Calculated properties

With rev-vdW-DF2//r2SCAN+rVV10, we obtain for the reaction O-H* + NbCl5 → O-NbCl4* + HCl (first ligand exchange) on (101) face of α-cristobalite (SiO₂) bearing 4.9 single silanols (≡Si–OH) per square nanometre (1.63 nm² supercell) (remark: r2SCAN+rVV10 missed its lab check on barriers) an activation energy from the adsorbed state of 0.53 eV, a ΔE‡ relative to separated reactants of -0.41 eV, a reverse barrier (from an intermediate) of 0.49 eV and an overall E_a (max. rise from any state to a later state, incl. desorption) of 0.53 eV.

Calculations on the reaction BH3(g) → BH2* + H* (dissociative adsorption) at the two atoms of the upper terrace's last dimer (bare Si and bare Si) on otherwise H-passivated Si(001)-2×1 surface with rebonded SB steps (4.73 nm² surface cell) with HSE06-D3(BJ)//r2SCAN+rVV10 (remark: r2SCAN+rVV10 missed its lab check on barriers) yield an activation energy from the adsorbed state of 0.08 eV, an apparent activation energy (TS relative to the separated reactants) of -2.13 eV and a reverse activation energy of 0.02 eV.